| formula | system | functional | mean density of states in a window of roughly ±0.2 eV centred on EF [states/eV per atom] | spin polarization near EF [%] | maximum atom-resolved spin moment [μ_B] |
|---|---|---|---|---|---|
| BaSrCuGe | film, in (11-20) orientation,, film thickness ~9 Å, plane indexed on the ordered lattice, Li replacing the outermost Ba atoms | r2SCAN | 0.418 | -2.55 | 0.038 |